Relaxed structures from a DFT study of Bi on Se's site in Ge4Se3S (P-1)

They can include metastable forms and reference structures, such as a clean host or a free molecule. Learned potentials proposed many of the starting structures, and made any amorphous part.

A periodic cell (BiGe32S8Se23, charge +3), relaxed in r2SCAN+rVV10:
64
Lattice="-11.7588 0.0165 -0.0215 3.5389 -2.9523 -10.8487 -3.7098 -11.5476 0.0072" pbc="T T T"
Ge -0.393 -13.362 -10.377
Ge -7.02 -7.671 -9.572
Ge -5.967 -13.399 -9.459
Ge -1.134 -7.712 -9.502
Ge 1.274 -4.828 -9.5
Ge -3.44 -10.504 -9.386
Ge -4.539 -4.747 -9.361
Se -2.67 -13.826 -9.333
Ge -9.27 -10.689 -9.338
Se -9.506 -8.128 -9.261
Se -7.083 -5.103 -9.321
Se -5.953 -10.857 -9.186
Se -3.63 -7.991 -9.209
Se -1.216 -5.185 -9.21
Se -8.477 -13.773 -9.042
Se 0.008 -11.276 -8.867
S -9.982 -5.194 -7.126
Bi -11.447 -13.411 -6.965
S -8.747 -10.842 -6.965
Se -6.565 -7.884 -7.037
Se -0.68 -7.926 -6.974
S -4.113 -5.116 -6.991
Se -1.723 -2.201 -6.98
S -3.084 -10.869 -6.947
Ge -7.683 -4.763 -6.929
Ge -2.927 -13.295 -6.785
Ge -9.896 -7.612 -6.761
Ge -6.406 -10.401 -6.691
Ge -4.055 -7.512 -6.705
Ge -1.716 -4.757 -6.69
Ge -8.678 -13.178 -6.486
Ge -0.808 -10.329 -6.264
Ge -4.265 -9.871 -4.323
Ge -11.258 -3.969 -4.172
Ge -10.234 -9.719 -4.055
Ge -7.942 -6.893 -4.117
Ge -1.995 -6.918 -4.145
Ge -5.415 -3.956 -4.117
Ge -3.044 -1.217 -4.114
Ge -8.926 -1.141 -3.98
Se -4.169 -12.375 -3.892
S -1.892 -9.428 -3.881
S -7.87 -9.323 -3.793
Se -11.245 -6.51 -3.842
Se -5.409 -6.512 -3.84
S -3.004 -3.61 -3.797
S -8.855 -3.549 -3.828
Se -10.132 -12.256 -3.73
Se -4.929 -9.328 -1.711
Se -11.784 -3.608 -1.662
Se -10.773 -9.341 -1.558
Se -8.343 -6.459 -1.614
Se -2.453 -6.515 -1.626
Se -5.901 -3.626 -1.603
Se -3.461 -0.711 -1.609
Ge -13.252 -9.717 -1.471
Se -9.359 -0.698 -1.518
Ge -7.448 -9.714 -1.424
Ge -4.969 -6.774 -1.357
Ge -2.56 -3.97 -1.421
Ge -8.431 -3.929 -1.433
Ge -0.1 -1.121 -1.393
Ge -10.855 -6.779 -1.322
Ge -5.949 -1.112 -1.23

A periodic cell (BiGe32S8Se23, atomic moments summing to 0.7 μB), relaxed in r2SCAN+rVV10:
64
Lattice="-11.7588 0.0165 -0.0215 3.5389 -2.9523 -10.8487 -3.7098 -11.5476 0.0072" pbc="T T T"
Ge -11.877 -13.337 -9.846
Ge -5.876 -13.472 -9.481
Ge -9.298 -10.554 -9.456
Ge -3.429 -10.587 -9.462
Ge -1.075 -7.673 -9.536
Ge -6.937 -7.622 -9.517
Ge 1.313 -4.814 -9.481
Se -2.584 -13.808 -9.355
Ge -4.542 -4.77 -9.378
Se -0.097 -10.835 -9.347
Se -5.933 -10.938 -9.204
Se -3.561 -8.062 -9.21
Se -9.432 -8.027 -9.238
Se -1.196 -5.138 -9.228
Se -8.373 -13.797 -9.111
Se -7.052 -5.109 -9.133
S -2.938 -10.979 -7.08
S -8.829 -10.845 -7.06
S -10.041 -5.159 -7.1
Bi -7.686 -2.154 -7.093
Se -6.507 -7.992 -7.014
Se -0.67 -8.03 -7.027
S -4.063 -5.158 -7.02
Se -1.698 -2.24 -6.991
Ge -12.322 -10.594 -6.868
Ge -2.861 -13.38 -6.836
Ge -6.459 -10.506 -6.716
Ge -9.944 -7.55 -6.743
Ge -3.995 -7.569 -6.7
Ge -1.665 -4.783 -6.718
Ge -8.711 -13.22 -6.589
Ge -7.674 -4.884 -6.633
Ge -4.322 -9.758 -4.162
Ge -7.923 -6.932 -4.153
Ge -5.43 -3.946 -4.15
Ge -3.083 -1.16 -4.158
Ge -10.258 -9.715 -4.117
Ge -2.021 -6.936 -4.124
Ge 0.425 -3.951 -4.099
Ge -9.002 -1.146 -4.101
Se -5.402 -6.483 -3.852
Se -10.194 -12.252 -3.801
Se -4.262 -12.277 -3.805
S -7.875 -9.363 -3.806
S -1.959 -9.353 -3.765
Se -11.269 -6.476 -3.825
S -8.944 -3.559 -3.778
S -3.043 -3.571 -3.798
Se -4.922 -9.34 -1.686
Se -10.771 -9.351 -1.605
Se -2.481 -6.452 -1.637
Se -8.349 -6.448 -1.627
Se -11.844 -3.56 -1.619
Se -5.967 -3.582 -1.648
Se -9.43 -0.66 -1.585
Se -3.551 -0.68 -1.63
Ge -13.29 -9.678 -1.404
Ge -7.434 -9.695 -1.43
Ge -8.477 -3.916 -1.407
Ge -2.607 -3.916 -1.416
Ge -10.839 -6.822 -1.308
Ge -4.989 -6.815 -1.344
Ge -6.041 -1.058 -1.306
Ge -0.164 -1.04 -1.3

A periodic cell (BiGe32S8Se23, charge +2, atomic moments summing to 0.7 μB), relaxed in r2SCAN+rVV10:
64
Lattice="-11.7588 0.0165 -0.0215 3.5389 -2.9523 -10.8487 -3.7098 -11.5476 0.0072" pbc="T T T"
Ge -0.359 -13.35 -10.335
Ge -7.008 -7.679 -9.582
Ge -5.866 -13.434 -9.493
Ge -1.105 -7.714 -9.478
Ge 1.29 -4.823 -9.483
Ge -9.251 -10.673 -9.373
Ge -4.527 -4.775 -9.409
Se -2.607 -13.832 -9.257
Ge -3.36 -10.54 -9.341
Se -7.077 -5.12 -9.31
Se -5.871 -10.891 -9.213
Se -9.496 -8.12 -9.247
Se -3.595 -8.022 -9.197
Se -1.203 -5.186 -9.199
Se -8.4 -13.787 -9.143
Se 0.043 -11.252 -8.858
Se -6.545 -7.918 -7.059
S -9.985 -5.198 -7.117
Bi -11.373 -13.42 -6.978
S -8.697 -10.885 -7.012
Se -0.666 -7.932 -6.957
S -4.121 -5.117 -7.027
Se -1.732 -2.212 -6.993
S -3.047 -10.894 -6.91
Ge -7.678 -4.747 -6.92
Ge -2.918 -13.328 -6.678
Ge -6.366 -10.438 -6.733
Ge -9.887 -7.604 -6.748
Ge -4.049 -7.512 -6.71
Ge -1.725 -4.756 -6.691
Ge -8.606 -13.248 -6.631
Ge -0.781 -10.342 -6.217
Ge -4.299 -9.851 -4.295
Ge -11.289 -3.956 -4.173
Ge -10.235 -9.723 -4.071
Ge -7.948 -6.898 -4.134
Ge -2.021 -6.902 -4.13
Ge -5.44 -3.952 -4.126
Ge -3.104 -1.192 -4.124
Ge -8.988 -1.107 -4.006
Se -10.182 -12.257 -3.757
Se -4.247 -12.345 -3.845
S -1.93 -9.392 -3.847
S -7.87 -9.326 -3.793
Se -11.269 -6.496 -3.827
Se -5.422 -6.507 -3.834
S -3.042 -3.593 -3.786
S -8.903 -3.523 -3.822
Se -4.936 -9.321 -1.688
Se -11.827 -3.597 -1.668
Se -10.764 -9.341 -1.584
Se -2.481 -6.493 -1.615
Se -8.353 -6.444 -1.634
Se -5.942 -3.61 -1.616
Se -3.519 -0.691 -1.617
Se -9.401 -0.687 -1.534
Ge -13.253 -9.702 -1.444
Ge -7.462 -9.705 -1.417
Ge -8.463 -3.916 -1.432
Ge -2.598 -3.949 -1.412
Ge -0.142 -1.114 -1.351
Ge -10.851 -6.787 -1.308
Ge -4.994 -6.77 -1.346
Ge -6.007 -1.094 -1.261

A periodic cell (BiGe32S8Se23, charge +3), relaxed in r2SCAN+rVV10 with forces of up to 0.12 eV/Å left:
64
Lattice="-11.7588 0.0165 -0.0215 3.5389 -2.9523 -10.8487 -3.7098 -11.5476 0.0072" pbc="T T T"
Ge -0.384 -13.31 -10.418
Ge -7.032 -7.603 -9.585
Ge -5.862 -13.418 -9.495
Ge -1.109 -7.693 -9.489
Ge 1.289 -4.791 -9.481
Ge -9.27 -10.633 -9.403
Ge -4.566 -4.743 -9.396
Se -2.644 -13.787 -9.308
Ge -3.376 -10.497 -9.339
Se -9.507 -8.077 -9.258
Se -7.11 -5.045 -9.283
Se -8.416 -13.747 -9.164
Se -5.881 -10.87 -9.249
Se -3.604 -7.99 -9.224
Se -1.203 -5.161 -9.218
Se 0.028 -11.243 -8.907
Se -6.544 -7.886 -7.066
S -9.999 -5.149 -7.104
Bi -11.361 -13.313 -6.958
S -8.674 -10.861 -7.04
Se -0.657 -7.905 -6.956
S -4.123 -5.096 -7.024
Se -1.742 -2.197 -6.992
S -3.051 -10.857 -6.886
Ge -7.713 -4.66 -6.882
Ge -6.355 -10.397 -6.773
Ge -2.918 -13.316 -6.74
Ge -8.558 -13.212 -6.659
Ge -9.879 -7.57 -6.749
Ge -4.049 -7.489 -6.734
Ge -1.724 -4.754 -6.701
Ge -0.775 -10.273 -6.154
Ge -4.254 -9.928 -4.5
Ge -11.296 -3.948 -4.167
Ge -10.222 -9.714 -4.097
Ge -7.929 -6.89 -4.143
Ge -2.002 -6.901 -4.148
Ge -5.44 -3.972 -4.121
Ge -3.077 -1.217 -4.12
Ge -8.97 -1.145 -3.987
Se -4.211 -12.389 -3.9
S -1.89 -9.425 -3.924
Se -10.161 -12.263 -3.793
S -7.862 -9.332 -3.816
Se -11.253 -6.483 -3.843
Se -5.403 -6.525 -3.838
S -3.033 -3.613 -3.797
S -8.899 -3.544 -3.824
Se -4.917 -9.322 -1.732
Se -10.759 -9.352 -1.603
Se -8.346 -6.452 -1.64
Se -2.457 -6.525 -1.627
Se -11.819 -3.608 -1.647
Se -5.929 -3.605 -1.612
Se -3.5 -0.709 -1.624
Ge -13.239 -9.721 -1.5
Se -9.396 -0.696 -1.528
Ge -7.439 -9.709 -1.445
Ge -2.591 -3.973 -1.419
Ge -8.448 -3.921 -1.435
Ge -0.139 -1.113 -1.39
Ge -10.849 -6.791 -1.332
Ge -4.972 -6.788 -1.348
Ge -5.995 -1.092 -1.302

A periodic cell (BiGe32S8Se23, charge +3), relaxed in r2SCAN+rVV10:
64
Lattice="-11.7588 0.0165 -0.0215 3.5389 -2.9523 -10.8487 -3.7098 -11.5476 0.0072" pbc="T T T"
Ge -0.398 -13.397 -10.372
Ge -7.011 -7.685 -9.605
Ge -1.131 -7.724 -9.509
Ge 1.282 -4.855 -9.515
Se -2.681 -13.846 -9.363
Ge -5.991 -13.392 -9.442
Ge -9.261 -10.685 -9.351
Ge -3.452 -10.507 -9.411
Se -7.058 -5.118 -9.364
Ge -4.517 -4.737 -9.375
Se -9.497 -8.128 -9.28
Se -5.967 -10.855 -9.178
Se -3.627 -7.994 -9.212
Se -1.204 -5.196 -9.218
Se -8.498 -13.778 -9.013
Se 0.001 -11.241 -8.903
Bi -11.414 -13.444 -7.078
Se -6.566 -7.856 -7.058
S -9.952 -5.209 -7.144
S -3.076 -10.892 -6.986
S -8.763 -10.81 -6.963
Se -0.672 -7.946 -6.985
S -4.096 -5.118 -7.006
Ge -7.645 -4.814 -6.969
Se -1.7 -2.202 -6.98
Ge -2.9 -13.303 -6.828
Ge -9.886 -7.627 -6.776
Ge -6.42 -10.374 -6.677
Ge -4.049 -7.507 -6.706
Ge -1.699 -4.757 -6.699
Ge -8.695 -13.132 -6.407
Ge -0.797 -10.365 -6.336
Ge -4.282 -9.841 -4.268
Ge -2.001 -6.92 -4.156
Ge -11.251 -3.981 -4.196
Ge -10.246 -9.719 -4.071
Ge -7.951 -6.891 -4.118
Ge -5.416 -3.947 -4.124
Ge -3.042 -1.2 -4.108
Ge -8.929 -1.153 -4.021
Se -4.179 -12.354 -3.887
S -1.908 -9.417 -3.879
Se -11.247 -6.514 -3.851
Se -10.129 -12.257 -3.758
S -7.88 -9.323 -3.802
Se -5.417 -6.501 -3.848
S -8.849 -3.564 -3.85
S -3.005 -3.593 -3.803
Se -4.934 -9.319 -1.701
Se -11.782 -3.604 -1.685
Se -10.776 -9.35 -1.568
Se -8.345 -6.463 -1.619
Se -2.458 -6.509 -1.639
Se -5.902 -3.624 -1.615
Se -9.352 -0.702 -1.555
Se -3.471 -0.702 -1.617
Ge -13.256 -9.722 -1.485
Ge -8.436 -3.928 -1.455
Ge -7.46 -9.703 -1.437
Ge -4.972 -6.758 -1.363
Ge -2.557 -3.965 -1.432
Ge -0.083 -1.123 -1.404
Ge -10.857 -6.792 -1.33
Ge -5.959 -1.109 -1.251

A periodic cell (BiGe32S8Se23, charge +2, atomic moments summing to 0.7 μB), relaxed in r2SCAN+rVV10:
64
Lattice="-11.7588 0.0165 -0.0215 3.5389 -2.9523 -10.8487 -3.7098 -11.5476 0.0072" pbc="T T T"
Ge -0.33 -13.253 -10.215
Ge -6.965 -7.627 -9.551
Ge -9.312 -10.575 -9.462
Ge -3.472 -10.56 -9.468
Ge -1.091 -7.717 -9.51
Ge 1.31 -4.856 -9.497
Se -2.673 -13.828 -9.402
Ge -5.954 -13.426 -9.44
Ge -4.52 -4.755 -9.371
Se -0.124 -10.838 -9.337
Se -9.455 -8.04 -9.255
Se -5.979 -10.907 -9.19
Se -3.584 -8.053 -9.215
Se -1.178 -5.187 -9.206
Se -7.036 -5.094 -9.172
Se -8.458 -13.8 -9.036
Bi -7.687 -2.154 -7.342
S -2.983 -10.977 -7.08
S -10.025 -5.201 -7.11
S -8.865 -10.804 -7.045
Se -0.655 -8.074 -6.998
Se -6.524 -7.949 -7.049
S -4.061 -5.157 -7.017
Se -1.664 -2.225 -6.973
Ge -2.835 -13.362 -6.905
Ge -0.616 -10.63 -6.84
Ge -6.494 -10.455 -6.697
Ge -9.916 -7.607 -6.749
Ge -4.01 -7.564 -6.703
Ge -7.706 -4.876 -6.694
Ge -1.667 -4.784 -6.696
Ge -8.807 -13.14 -6.453
Ge -4.281 -9.779 -4.191
Ge -5.413 -3.923 -4.158
Ge -3.076 -1.16 -4.155
Ge -10.296 -9.676 -4.114
Ge -7.953 -6.864 -4.14
Ge -2.017 -6.934 -4.137
Ge -11.319 -3.936 -4.134
Ge -9.042 -1.092 -4.07
Se -10.216 -12.228 -3.851
Se -5.422 -6.473 -3.875
Se -4.241 -12.295 -3.817
S -1.932 -9.374 -3.77
S -7.906 -9.295 -3.846
Se -11.272 -6.479 -3.825
S -3.017 -3.564 -3.804
S -8.925 -3.513 -3.82
Se -4.965 -9.283 -1.694
Se -2.481 -6.442 -1.651
Se -5.951 -3.569 -1.666
Se -3.543 -0.65 -1.659
Se -10.784 -9.342 -1.591
Se -8.352 -6.426 -1.638
Se -11.829 -3.568 -1.629
Se -9.388 -0.683 -1.576
Ge -7.502 -9.658 -1.478
Ge -13.281 -9.696 -1.42
Ge -5 -6.724 -1.381
Ge -8.47 -3.884 -1.442
Ge -2.603 -3.908 -1.424
Ge -10.85 -6.798 -1.309
Ge -6.027 -1.051 -1.342
Ge -0.122 -1.074 -1.333

A periodic cell (BiGe32S8Se23, charge +1), relaxed in r2SCAN+rVV10:
64
Lattice="-11.7588 0.0165 -0.0215 3.5389 -2.9523 -10.8487 -3.7098 -11.5476 0.0072" pbc="T T T"
Ge -0.295 -13.407 -10.254
Ge -6.981 -7.693 -9.597
Ge -5.82 -13.452 -9.51
Ge -1.088 -7.713 -9.478
Ge 1.295 -4.831 -9.488
Ge -9.224 -10.649 -9.396
Ge -3.329 -10.562 -9.365
Ge -4.521 -4.781 -9.446
Se -9.481 -8.105 -9.251
Se -7.065 -5.153 -9.335
Se -8.354 -13.79 -9.199
Se -2.568 -13.844 -9.243
Se -5.837 -10.911 -9.232
Se -3.575 -8.042 -9.205
Se -1.202 -5.185 -9.216
Se 0.067 -11.209 -8.898
Se -6.524 -7.943 -7.081
S -9.973 -5.182 -7.134
S -4.116 -5.125 -7.062
S -8.684 -10.9 -7.041
S -2.991 -10.934 -6.953
Se -0.655 -7.938 -6.974
Se -1.714 -2.225 -7.014
Bi -7.674 -1.887 -7.004
Ge -7.64 -4.724 -6.944
Ge -6.348 -10.465 -6.753
Ge -9.884 -7.583 -6.758
Ge -2.87 -13.354 -6.656
Ge -8.62 -13.285 -6.705
Ge -4.035 -7.517 -6.721
Ge -1.719 -4.757 -6.714
Ge -12.475 -10.398 -6.361
Ge -4.33 -9.801 -4.204
Ge -7.949 -6.899 -4.162
Ge -11.309 -3.955 -4.186
Ge -3.144 -1.171 -4.152
Ge -10.246 -9.717 -4.101
Ge -2.038 -6.907 -4.118
Ge -5.459 -3.942 -4.147
Ge -9.027 -1.089 -4.063
Se -4.299 -12.305 -3.82
Se -10.217 -12.249 -3.775
S -1.962 -9.364 -3.8
S -7.871 -9.325 -3.808
Se -11.283 -6.494 -3.823
Se -5.424 -6.498 -3.841
S -3.069 -3.575 -3.791
S -8.936 -3.516 -3.829
Se -8.35 -6.436 -1.656
Se -11.857 -3.586 -1.684
Se -10.753 -9.349 -1.611
Se -4.93 -9.326 -1.644
Se -2.495 -6.473 -1.605
Se -5.968 -3.601 -1.639
Se -9.43 -0.681 -1.567
Se -3.567 -0.675 -1.638
Ge -13.258 -9.693 -1.426
Ge -7.478 -9.697 -1.427
Ge -8.485 -3.91 -1.44
Ge -2.624 -3.932 -1.417
Ge -10.838 -6.806 -1.304
Ge -5.005 -6.771 -1.347
Ge -6.049 -1.083 -1.279
Ge -0.168 -1.107 -1.344

A periodic cell (BiGe32S8Se23, charge +1), relaxed in r2SCAN+rVV10 with forces of up to 0.13 eV/Å left:
64
Lattice="-11.7588 0.0165 -0.0215 3.5389 -2.9523 -10.8487 -3.7098 -11.5476 0.0072" pbc="T T T"
Ge -11.911 -13.463 -10.028
Ge -6.973 -7.729 -9.669
Ge -5.771 -13.452 -9.575
Ge 1.302 -4.808 -9.555
Ge -9.228 -10.677 -9.45
Ge -1.071 -7.715 -9.513
Ge -4.49 -4.799 -9.509
Ge -3.285 -10.56 -9.391
Se -7.04 -5.185 -9.403
Se -8.302 -13.798 -9.285
Se -2.53 -13.831 -9.255
Se -5.802 -10.913 -9.302
Se -9.472 -8.126 -9.303
Se -3.557 -8.036 -9.259
Se -1.186 -5.179 -9.256
Se 0.074 -11.208 -8.888
S -9.932 -5.205 -7.198
S -8.647 -10.93 -7.108
Se -6.514 -7.947 -7.147
S -4.107 -5.116 -7.12
Se -1.709 -2.218 -7.067
Bi -11.325 -13.411 -7
S -3.018 -10.913 -6.974
Se -0.644 -7.917 -6.998
Ge -7.626 -4.726 -7.026
Ge -8.562 -13.31 -6.796
Ge -6.313 -10.479 -6.818
Ge -9.863 -7.606 -6.811
Ge -4.026 -7.512 -6.774
Ge -2.893 -13.33 -6.663
Ge -1.713 -4.752 -6.747
Ge -0.812 -10.315 -6.142
Ge -4.398 -9.77 -4.222
Ge -7.934 -6.912 -4.217
Ge -2.035 -6.862 -4.176
Ge 0.457 -3.955 -4.2
Ge -5.451 -3.942 -4.194
Ge -3.133 -1.186 -4.204
Ge -10.221 -9.733 -4.145
Ge -9.006 -1.103 -4.117
Se -4.31 -12.29 -3.877
S -7.85 -9.333 -3.863
S -1.991 -9.327 -3.879
Se -11.274 -6.478 -3.886
Se -5.409 -6.499 -3.906
S -8.926 -3.517 -3.871
Se -10.199 -12.257 -3.819
S -3.058 -3.592 -3.841
Se -4.888 -9.354 -1.687
Se -10.746 -9.347 -1.679
Se -2.489 -6.468 -1.667
Se -8.348 -6.437 -1.719
Se -11.848 -3.575 -1.733
Se -5.946 -3.609 -1.683
Se -3.547 -0.678 -1.687
Se -9.442 -0.657 -1.638
Ge -13.253 -9.682 -1.472
Ge -7.423 -9.696 -1.473
Ge -8.464 -3.914 -1.483
Ge -2.61 -3.928 -1.462
Ge -10.837 -6.805 -1.374
Ge -4.996 -6.81 -1.411
Ge -0.191 -1.079 -1.384
Ge -6.026 -1.091 -1.322

A periodic cell (BiGe32S8Se23, charge +1), relaxed in r2SCAN+rVV10:
64
Lattice="-11.7588 0.0165 -0.0215 3.5389 -2.9523 -10.8487 -3.7098 -11.5476 0.0072" pbc="T T T"
Ge -0.29 -13.366 -10.231
Ge -6.988 -7.698 -9.592
Ge -5.803 -13.461 -9.498
Ge -1.083 -7.717 -9.463
Ge 1.293 -4.811 -9.479
Ge -9.241 -10.657 -9.396
Ge -4.522 -4.792 -9.437
Ge -3.312 -10.566 -9.325
Se -7.068 -5.157 -9.326
Se -8.345 -13.798 -9.201
Se -2.564 -13.827 -9.213
Se -5.823 -10.919 -9.229
Se -9.485 -8.11 -9.243
Se -3.57 -8.041 -9.194
Se -1.203 -5.186 -9.199
Se 0.058 -11.212 -8.866
Se -6.529 -7.956 -7.075
S -9.973 -5.182 -7.126
S -4.122 -5.125 -7.051
Bi -11.378 -13.418 -6.967
S -8.679 -10.911 -7.044
Se -0.657 -7.928 -6.951
Se -1.723 -2.225 -6.997
S -3.011 -10.918 -6.905
Ge -7.646 -4.71 -6.939
Ge -6.345 -10.478 -6.755
Ge -8.612 -13.293 -6.712
Ge -9.882 -7.582 -6.749
Ge -4.044 -7.519 -6.716
Ge -1.727 -4.757 -6.696
Ge -2.889 -13.343 -6.613
Ge -12.515 -10.351 -6.223
Ge -4.338 -9.822 -4.232
Ge -7.95 -6.902 -4.163
Ge -11.31 -3.945 -4.173
Ge -10.237 -9.723 -4.084
Ge -2.046 -6.891 -4.118
Ge -5.459 -3.948 -4.138
Ge -3.143 -1.178 -4.147
Ge -9.025 -1.088 -4.045
Se -10.216 -12.252 -3.759
Se -4.3 -12.317 -3.81
S -1.966 -9.359 -3.812
S -7.867 -9.326 -3.797
Se -11.291 -6.486 -3.818
Se -5.429 -6.503 -3.833
S -3.068 -3.58 -3.78
S -8.935 -3.51 -3.821
Se -8.353 -6.433 -1.654
Se -11.858 -3.59 -1.672
Se -10.754 -9.343 -1.603
Se -4.928 -9.329 -1.647
Se -2.496 -6.476 -1.601
Se -5.969 -3.601 -1.629
Se -9.432 -0.676 -1.554
Se -3.562 -0.678 -1.628
Ge -13.255 -9.692 -1.419
Ge -7.47 -9.7 -1.414
Ge -8.486 -3.909 -1.432
Ge -2.624 -3.935 -1.404
Ge -10.839 -6.796 -1.3
Ge -5.007 -6.778 -1.34
Ge -6.043 -1.085 -1.261
Ge -0.172 -1.107 -1.318

A periodic cell (BiGe72S18Se53, charge +1), relaxed in r2SCAN+rVV10:
144
Lattice="7.2487 8.5952 -10.8559 7.1351 8.7137 10.8612 10.3895 -8.62 10.8881" pbc="T T T"
S 5.421 6.355 -7.1
Ge 7.773 6.638 -6.614
Ge 10.426 9.904 -6.528
Ge 7.532 4.624 -4.107
Ge 10.032 7.598 -4.132
Ge 12.362 10.428 -4.086
Se 10.059 5.044 -3.853
S 12.412 7.997 -3.792
Se 10.563 2.171 -1.65
Se 4.677 2.178 -1.611
Se 7.101 5.081 -1.607
Se 12.976 5.084 -1.636
Se 9.504 7.946 -1.65
Se 11.915 10.865 -1.588
Ge 13.867 1.855 -1.473
Ge 2.168 1.826 -1.436
Ge 8.045 1.825 -1.424
Ge 10.467 4.707 -1.357
Ge 6.978 7.618 -1.43
Ge 12.853 7.628 -1.427
Ge 11.754 13.404 -1.427
Ge 4.593 4.724 -1.349
Ge 9.415 10.477 -1.344
Ge 17.567 1.224 0.855
Ge 11.907 1.055 1.332
Ge 16.737 6.811 1.349
Se 15.167 0.674 1.433
Ge 5.989 1.066 1.43
Ge 8.493 3.91 1.439
Ge 14.341 3.931 1.372
Ge 10.86 6.821 1.352
Ge 13.288 9.681 1.432
Ge 15.636 12.605 1.368
Se 17.689 3.694 1.469
Se 11.829 3.585 1.646
Se 8.352 6.448 1.62
Se 14.23 6.446 1.631
Se 10.759 9.353 1.64
Se 13.13 12.218 1.631
Se 9.405 0.677 1.652
Se 5.954 3.595 1.659
Se 16.637 9.343 1.66
Se 15.558 15.136 1.744
Se 3.47 0.69 1.783
Bi 18.186 0.726 3.616
S 14.841 3.499 3.74
S 4.143 -2.236 3.846
S 10.024 -2.217 3.801
Se 12.41 0.702 3.834
S 8.931 3.564 3.808
S 3.06 3.667 3.789
Se 5.401 6.534 3.832
S 7.841 9.329 3.788
S 13.714 9.318 3.804
Se 10.151 12.243 3.83
Se 6.476 0.728 3.901
Ge 14.965 1.108 3.895
Ge 17.217 3.836 3.942
Se 17.165 6.404 3.853
Se 11.268 6.488 3.853
Se 16.06 12.224 3.856
Ge 12.41 -1.855 4.128
Ge 9 1.138 4.142
Ge 11.312 3.941 4.145
Ge 5.436 4.006 4.144
Ge 7.925 6.908 4.109
Ge 13.79 6.9 4.133
Ge 10.224 9.696 4.122
Ge 16.101 9.689 4.14
Ge 18.584 12.641 4.143
Ge 12.653 12.662 4.116
Ge 6.526 -1.836 4.152
Ge 6.16 -3.952 6.724
Ge 12.064 -3.979 6.738
Ge 8.66 -0.981 6.715
Ge 14.535 -1.02 6.73
Ge 10.996 1.801 6.74
Ge 13.475 4.74 6.731
Ge 7.582 4.784 6.746
Ge 19.325 4.772 6.748
Ge 15.781 7.548 6.736
Ge 9.904 7.574 6.738
Ge 12.35 10.527 6.75
Ge 18.209 10.528 6.721
Ge 16.813 1.828 6.846
Se 14.588 -3.571 7.034
Se 8.689 -3.532 6.97
Se 7.646 2.241 7.043
Se 13.533 2.19 6.992
Se 19.359 2.209 7.044
Se 12.424 7.978 7.02
Se 18.294 7.977 7.014
S 20.594 10.926 7.033
S 11.047 -0.617 7.055
S 16.921 -0.609 7.086
S 15.854 5.118 7.053
S 21.709 5.137 7.09
S 9.962 5.152 7.069
S 14.727 10.899 7.079
Se 9.147 -6.367 9.159
Se 11.606 -3.52 9.214
Se 14.008 -0.662 9.206
Se 8.132 -0.646 9.205
Se 10.563 2.244 9.241
Se 7.04 5.148 9.242
Se 12.933 5.106 9.213
Se 18.802 5.112 9.227
Se 9.47 8.015 9.246
Se 15.343 7.999 9.234
Se 21.206 8.027 9.213
Se 16.422 2.241 9.308
Ge 11.482 -0.982 9.422
Ge 10.406 4.782 9.439
Ge 16.27 4.793 9.426
Ge 9.087 -3.825 9.463
Ge 8.061 1.882 9.54
Ge 13.898 1.875 9.5
Ge 12.838 7.638 9.522
Ge 18.705 7.646 9.514
Ge 6.971 7.671 9.497
Ge 15.379 -1.766 12.217
Ge 14.262 4.005 12.206
Ge 20.138 3.958 12.216
Ge 13.034 -4.673 12.274
Ge 11.908 1.09 12.298
Ge 17.788 1.076 12.306
Ge 22.564 6.796 12.258
Ge 16.696 6.854 12.298
Ge 10.819 6.883 12.372
Se 12.873 -2.148 12.477
Se 15.263 0.762 12.509
Se 11.757 3.631 12.5
Se 17.635 3.613 12.493
Se 14.171 6.537 12.523
Se 20.05 6.496 12.495
S 12.344 0.708 14.665
Se 14.681 3.662 14.705
Ge 12.433 -1.721 14.981
Ge 14.725 1.111 14.993
Ge 17.206 4.069 14.983
Ge 16.896 1.917 17.549
Ge 14.405 -1.037 17.59
Se 16.932 -0.618 17.897
S 19.256 2.301 17.955
